Simulation summary

formula	space group	system	method	remark	result
lanthanum gallium germanide (La3Ga2Ge4)	C2/m	(001) facet, 8.5 Å thick film	PBEsol	-	electronic density of states near the Fermi level (within about 0.2 eV) 0.485 states/eV per atom
NaO2Br	P21/c	neutral oxygen vacancy (4-fold site), 32-atom supercell	HSE06	-	calculated largest energy gap near the Fermi level 3.360 eV; calculated gap between the highest occupied and lowest unoccupied levels 3.360 eV
zinc-blende ZnS	-	molybdenum substituting for zinc, substitution level 1/16	PBEsol	-	substitution energy 3.61 eV
Ca3Hf2TaN6	C2/m	(100) surface, 20.8 Å film	PBEsol	-	surface formation energy 1.16 J m⁻²
palladium tin antimonide (Pd6SnSb2)	P-62m	(10-10) facet, 6.4 Å thick film	r²SCAN+SOC	-	workfunction 4.52 eV
intermetallic ZnIr2Sn2	P-3m1	(11-20) facet, 8.7 Å thick film	HSE06	-	workfunction 4.67 eV
niobium monoxide	Pm-3m	chlorine substituting for oxygen, substitution level 1/12	EV93	-	electronic density of states near the Fermi level (within about 0.4 eV) 0.458 states/eV per atom
WSnS4	Pmmn	sheet, 3 layers	HISS	-	workfunction 6.36 eV
Pb2Mg2As2O8ClF	C2	-	LDA	-	calculated band gap 3.09 eV
intermetallic Rh2Pt	I4/mmm	(100) facet, 9.5 Å thick film	PBEsol	-	surface formation energy 2.69 J m⁻²
intermetallic Pd3Cu3Sn2	Pmm2	neutral antisite copper on the palladium sublattice (site 2 of 2), 32-atom supercell	TASK	-	electronic density of states near the Fermi level (within about 0.4 eV) 0.319 states/eV per atom
intermetallic Ca2ScCu9	C2/m	(100) facet, 8.2 Å thick film	PBEsol	-	surface formation energy 1.17 J m⁻²
scandium aluminum phosphide (Sc2AlP3)	C222	-	DD-r²SCANH	-	calculated band gap 2.41 eV
Ga2Al5PAs6	Cm	neutral antisite gallium on the aluminum sublattice (site 5 of 5), 28-atom supercell	r²SCANh	-	calculated largest energy gap near the Fermi level 2.171 eV; calculated gap between the highest occupied and lowest unoccupied levels 2.171 eV
cesium aluminum telluride (CsAlTe2)	I4/mcm	(100) facet, 4.5 Å thick film	PBEsol	-	E_vac − E_VBM 5.04 eV
Ba2ScBiO6	R-3	-	PBEsol	-	average volume per atom 14.6 A^3/atom
La5PAs4	Immm	(100) surface, 6.5 Å film	HSE06	-	workfunction 3.42 eV
ordered WSe1.5Te0.5	-	sulfur substituting for selenium (site 1 of 3) in a sheet, 16.7% S-doped	HSE03	doubtful	EA 5.23 eV
NbCl2I2	Immm	-	HLE17	-	calculated largest energy gap near the Fermi level 1.100 eV; calculated gap between the highest occupied and lowest unoccupied levels 1.100 eV
Rb2ZnAsH	P21/m	-	r2SCAN	doubtful	hole effective mass m_h* harmonically averaged over directions 1.905 mₑ
intermetallic MgZnGa	P-6m2	(11-20) facet, 10.8 Å thick film	r2SCAN	-	electronic density of states near the Fermi level (within about 0.2 eV) 0.414 states/eV per atom
Al2GeTe	I-42d	(110) facet, 19.0 Å thick film	HSE06	-	calculated lowest direct bandgap 1.439 eV
Sc2Mn2CSi2	I4/mmm	(100) facet, 5.7 Å thick film	PBEsol	-	electronic density of states near the Fermi level (within about 0.2 eV) 0.773 states/eV per atom; spin polarization P close to the Fermi level -20.46 %; largest local spin magnetic moment μ_spin 1.958 μB
scandium hafnium antimonide (ScHfSb)	P4/nmm	neutral argon at an interstitial site, 24-atom cell, μ_i = μ_i(pure element)	r²SCAN+SOC	-	energy of formation 5.37 eV